CaLaAuGa [F-43m] by HSE06 -> computed band gap 0.00 eV
tetragonal LaCo₂Ga₂B [P4/mmm, tetragonal], +3.38% [100]/[001] shear strain by r2SCAN -> mean nearest-neighbour (NN) spacing 2.279 Å, minimum distance from Co to its nearest neighbors 2.004 Å, longest center-to-vertex distance in the Co coordination polyhedron 2.004 Å
trigonal YAgSeS [P3m1, trigonal], superlattice period 1 + 1 by r2SCAN -> formation enthalpy -1.49 eV per atom
tetragonal SrGaN [P4/nmm, tetragonal], under uniaxial strain of -3% in the [100] direction by PBEsol -> lowest Γ-point phonon frequency excluding acoustic modes (imaginary reported as negative) 65.41 1/cm